With PBEsol ΔSCF on HSE06 geometries, we obtain for an O atom (bonded to 1 O at 1.44 Å, 1 Hf at 2.06 Å and 1 Y at 2.44 Å; bonded to the added Y; 0.6 Å into the monoclinic HfO2 from the interface) at Y on Hf's site (charge +1; 1.0 Å into the monoclinic HfO2 from the interface) in a stack of monoclinic HfO2(001) on amorphous SiO2 (remark: atoms' shifts narrowly missed their lab check; one small model of the interface; a final state kept from drawing electrons into an empty level) a ΔEB(O 1s) relative to the average inside defect-free monoclinic HfO₂ of 2.54 eV, an initial-state O 1s binding-energy shift with respect to the mean peak position inside the monoclinic HfO₂ without the defect of 2.38 eV and a final-state (screening) contribution to the O 1s binding-energy shift with respect to the mean peak position inside the monoclinic HfO₂ without the defect of 0.16 eV.